First-principles data

reaction MnO₂Cl⁺(g) → MnO₂(g) + Cl⁺(g) by ωB97M-V//ωB97X-D3(BJ) (remark: not checked against measurements; the double hybrid and the other functionals disagree; spin-contaminated) → ΔE of dissociation at 0 K 4.91 eV
the gas-phase dissociation Rh(hfac)(CO)2⁺ → Rh(CO)2⁺ + hfac, hfac: hexafluoroacetylacetonato by ωB97M-V//ωB97X-D3(BJ) (remark: not checked against measurements; a ground state's spin is unsure) → ΔE of dissociation at 0 K 3.34 eV
breakup of the free Ni(CO)(PF₃)⁻ ion into separated Ni(CO) and PF₃⁻ fragments by ωB97M-V//ωB97X-D3(BJ) (remark: not checked against measurements; the double hybrid and the other functionals disagree) → ΔE of dissociation at 0 K 2.53 eV
gas-phase dissociation SiCl4(PMe3)⁺ (in loosely held pieces) → SiCl3(PMe3)⁺ + Cl by ωB97M-V//ωB97X-D3(BJ) (remark: not checked against measurements) → ΔE of dissociation at 0 K 1.42 eV
gas-phase fragmentation [YH₃]⁺ (rearranged structure) → [YH₂]⁺ + H by ωB97M-V//ωB97X-D3(BJ) (remark: not checked against measurements) → ΔE of dissociation at 0 K 1.79 eV
gas-phase dissociation Hf(NH2)(NMe2)2⁺ → Hf(NH2)(NMe2) + NMe2⁺ by ωB97M-V//ωB97X-D3(BJ) (remark: not checked against measurements; a ground state's spin is unsure; the ion is taken intact, though it has a lower isomer) → ΔE of dissociation at 0 K 7.10 eV
the gas-phase dissociation TiCl3(NH2)⁻ → TiCl2(NH2) + Cl⁻ by ωB97M-V//ωB97X-D3(BJ) (remark: not checked against measurements; unsure, as CCSD(T) disagrees) → ΔE of dissociation at 0 K 2.66 eV
gas-phase dissociation Ni(CNMe)⁻ → Ni + CNMe⁻ (as loosely held pieces), CNMe: methyl isocyanide by ωB97M-V//ωB97X-D3(BJ) (remark: not checked against measurements; unsure, as CCSD(T) disagrees; the double hybrid and the other functionals disagree; spin-contaminated) → ΔE of dissociation at 0 K 1.51 eV